Relaxed structures from a DFT study of the ligand transfer F* + AlCl(CH3)2 → Cl* + AlF(CH3)2, which hands Cl to a top La atom (originally bonded to 9 F) on LaF3(0001)

They can include metastable forms and reference structures, such as a clean host or a free molecule. Learned potentials proposed many of the starting structures, and made any amorphous part.

A slab (ClF80La27), relaxed in r2SCAN+rVV10 with the first 24 atoms held:
108
Lattice="12.3864 0 0 6.1932 10.727 0 0 0 27.5" pbc="T T F"
F 9.851 0.834 6.003
F 6.738 0.966 6.004
F 1.99 1.778 6.003
F 3.66 4.408 6.004
F 12.938 4.535 6
F 8.18 5.353 6.004
F 9.845 7.982 6
F 6.738 8.114 6.003
F 14.376 8.937 6
F 10.323 3.577 6.57
F 16.513 7.152 6.57
F 10.322 10.725 6.57
F 0 0 7.025
F 6.193 3.575 7.03
F 12.386 7.151 7.018
La 8.314 2.275 7.205
La 4.007 2.389 7.205
La 12.455 2.486 7.204
La 14.505 5.848 7.205
La 10.198 5.968 7.205
La 6.259 6.062 7.205
La 8.312 9.424 7.204
La 16.392 9.543 7.204
La 12.455 9.638 7.205
F 2.06 3.569 8.009
F 8.254 7.159 8.01
F 14.458 10.725 8.003
F 2.276 0.893 8.409
F 5.845 1.171 8.422
F 10.469 1.522 8.412
F 8.451 4.471 8.407
F 12.024 4.728 8.419
F 4.285 5.082 8.398
F 14.659 8.054 8.411
F 5.834 8.313 8.416
F 10.472 8.67 8.419
F 8.146 2.117 9.617
F 12.65 2.345 9.611
F 3.961 2.609 9.607
F 14.332 5.691 9.585
F 6.469 5.984 9.607
F 10.139 6.193 9.597
F 8.103 9.319 9.629
F 12.691 9.579 9.604
F 16.391 9.786 9.62
F 10.312 3.591 10.412
F 16.503 7.139 10.385
F 10.348 10.722 10.398
F 6.187 3.571 10.745
F 12.384 7.158 10.717
La 2.117 1.195 10.833
La 10.291 1.231 10.845
La 12.393 4.731 10.842
La 4.083 4.777 10.806
La 8.281 4.794 10.825
La 6.173 8.287 10.845
La 10.284 8.356 10.84
La 14.481 8.367 10.828
La 6.214 1.149 10.861
F 6.195 10.717 10.966
F 14.432 3.552 11.229
F 8.248 7.178 11.255
F 14.475 10.718 11.308
F 14.522 6.2 12.029
F 4.287 2.117 12.088
F 12.071 2.448 12.075
F 8.353 2.627 12.09
F 10.507 5.774 12.057
F 5.893 5.933 12.078
F 16.618 9.213 12.082
F 12.122 9.494 12.065
F 8.507 9.802 12.113
F 3.679 4.433 13.153
F 8.179 5.297 13.17
F 10.197 0.893 13.282
F 6.623 1.004 13.294
F 1.889 1.526 13.274
F 12.689 4.747 13.295
F 10.184 8.095 13.299
F 6.552 8.347 13.287
F 14.296 8.537 13.283
F 10.224 3.587 13.689
F 4.176 7.051 13.697
F 4.217 0.095 13.819
F 6.175 3.572 14.144
La 14.566 5.956 14.435
La 8.315 2.314 14.511
La 3.982 2.434 14.487
La 12.228 2.472 14.473
La 10.24 5.858 14.46
La 6.238 6.009 14.494
La 16.53 9.34 14.47
La 8.434 9.611 14.503
La 12.357 9.561 14.46
F 12.383 7.116 14.705
F 6.201 10.711 14.75
F 14.537 10.591 15.042
F 14.327 3.602 15.138
F 8.305 7.229 15.129
F 4.28 5.009 15.532
F 8.393 4.5 15.55
F 2.534 0.902 15.698
F 10.331 1.813 15.716
F 11.683 4.492 15.705
F 14.998 7.888 15.695
F 5.644 8 15.717
F 10.444 8.976 15.712
Cl 5.983 1.296 16.283

A slab (AlC2ClF81H6La27), relaxed in r2SCAN+rVV10 with the first 24 atoms held:
118
Lattice="12.3864 0 0 6.1932 10.727 0 0 0 27.5" pbc="T T F"
F 9.851 0.834 6.003
F 6.738 0.966 6.004
F 1.99 1.778 6.003
F 3.66 4.408 6.004
F 12.938 4.535 6
F 8.18 5.353 6.004
F 9.845 7.982 6
F 6.738 8.114 6.003
F 14.376 8.937 6
F 10.323 3.577 6.57
F 16.513 7.152 6.57
F 10.322 10.725 6.57
F 0 0 7.025
F 6.193 3.575 7.03
F 12.386 7.151 7.018
La 8.314 2.275 7.205
La 4.007 2.389 7.205
La 12.455 2.486 7.204
La 14.505 5.848 7.205
La 10.198 5.968 7.205
La 6.259 6.062 7.205
La 8.312 9.424 7.204
La 16.392 9.543 7.204
La 12.455 9.638 7.205
F 2.061 3.567 8.014
F 8.252 7.161 8.011
F 14.46 10.726 8.007
F 2.284 0.896 8.405
F 5.845 1.171 8.415
F 10.461 1.53 8.413
F 8.453 4.475 8.407
F 12.021 4.724 8.423
F 4.282 5.077 8.397
F 14.664 8.057 8.403
F 5.833 8.307 8.407
F 10.467 8.666 8.435
F 8.131 2.132 9.615
F 12.643 2.32 9.61
F 3.981 2.607 9.616
F 14.323 5.698 9.584
F 6.469 5.975 9.609
F 10.135 6.198 9.601
F 8.08 9.333 9.63
F 12.698 9.58 9.595
F 16.417 9.793 9.614
F 16.5 7.138 10.349
F 10.311 3.601 10.414
F 10.347 10.706 10.384
F 12.389 7.168 10.721
La 2.119 1.187 10.822
La 6.204 1.152 10.844
La 10.293 1.241 10.847
F 6.18 3.576 10.807
La 4.075 4.786 10.809
La 8.285 4.802 10.838
La 6.156 8.293 10.832
La 14.486 8.368 10.81
La 12.382 4.744 10.856
La 10.283 8.339 10.871
F 6.194 10.72 11.021
F 14.428 3.545 11.221
F 8.233 7.19 11.277
F 14.473 10.724 11.29
F 14.54 6.203 12.027
F 12.126 9.513 12.049
F 4.253 2.061 12.1
F 12.066 2.477 12.074
F 8.377 2.616 12.087
F 10.503 5.825 12.065
F 5.883 5.971 12.08
F 16.579 9.195 12.062
F 8.537 9.782 12.104
F 3.681 4.416 13.145
F 8.166 5.268 13.169
F 10.231 0.889 13.279
F 6.617 1.007 13.281
F 1.855 1.433 13.281
F 12.701 4.766 13.282
F 6.476 8.452 13.27
F 14.29 8.541 13.261
F 10.247 8.152 13.403
F 10.214 3.603 13.714
F 4.163 7.031 13.704
F 4.219 0.064 13.887
F 6.151 3.552 14.122
La 14.555 5.939 14.445
La 12.415 9.57 14.415
La 8.305 2.334 14.508
La 3.985 2.419 14.492
La 12.21 2.469 14.476
La 6.233 5.985 14.498
La 16.535 9.322 14.458
La 8.339 9.668 14.468
La 10.236 5.859 14.555
F 12.398 7.15 14.729
F 18.553 10.719 14.827
F 8.255 7.297 15.002
F 14.543 10.6 15
F 14.338 3.572 15.098
F 8.293 4.518 15.549
F 4.269 4.983 15.533
F 2.524 0.904 15.716
F 10.295 1.84 15.719
F 11.774 4.447 15.682
F 14.984 7.904 15.675
F 5.636 7.974 15.707
F 10.439 9.075 15.877
Cl 5.993 1.277 16.278
F 10.259 6.671 16.848
H 7.68 8.514 17.358
Al 10.264 8.289 17.497
H 12.815 8.389 17.759
C 8.475 8.879 18.022
H 8.414 9.972 18.047
C 11.956 8.639 18.395
H 12.067 9.689 18.681
H 8.187 8.536 19.02
H 12.081 8.046 19.305
